N(ads) on bare Rh(111), atomic adsorption, coverage of 1.01 nm⁻² by vdW-DF2 → shortest N_ads–Rh_surf bond distance 1.93 Å